DFT results

- gas-phase electron-impact dissociative ionization e + PF$_{3}$ → PF$_{2}$⁺ + F + 2e: r2SCAN-D4//ωB97X-D3(BJ) (remark: not checked against measurements) thermodynamic threshold energy at 0 K 14.55 eV
- the gas-phase dissociative electron attachment e⁻ + RhF2(OH) → RhF2⁻ + OH: r2SCAN-D4//ωB97X-D3(BJ) (remark: not checked against measurements) thermodynamic threshold energy at 0 K -0.07 eV
- NbF$_{2}$Cl$_{2}$ + F⁻ channel of DEA to gaseous NbF$_{3}$Cl$_{2}$: B2GP-PLYP-D3(BJ)//ωB97X-D3(BJ) (remark: not checked against measurements) thermodynamic threshold energy at 0 K 1.54 eV
- H⁺ fragment ion production via e⁻ + SbH$_{3}$ → SbH$_{2}$ + H⁺ + 2e⁻ in the gas phase: ωB97M-V//ωB97X-D3(BJ) (remark: not checked against measurements) thermodynamic threshold energy at 0 K 16.23 eV
- gas-phase dissociative electron attachment e⁻ + In(OiPr) → In + OiPr⁻: CCSD(T)//ωB97X-D3(BJ) (remark: not checked against measurements) thermodynamic threshold energy at 0 K 1.75 eV
- gas-phase DEA reaction InFCl2 + e⁻ → InCl2⁻ + F: r2SCAN-D4//ωB97X-D3(BJ) (remark: not checked against measurements) thermodynamic threshold energy at 0 K 1.21 eV
- electron-induced breakup of a free As(NH$_{2}$) molecule into atomic arsenic, the NH$_{2}$⁺ cation and 2 outgoing electrons: r2SCAN-D4//ωB97X-D3(BJ) (remark: not checked against measurements; a ground state's spin is unsure) thermodynamic threshold energy at 0 K 13.68 eV
- gas-phase dissociative electron attachment e⁻ + HfMe3 → HfMe2⁻ + CH3: B2GP-PLYP-D3(BJ)//ωB97X-D3(BJ) (remark: not checked against measurements) thermodynamic threshold energy at 0 K 2.70 eV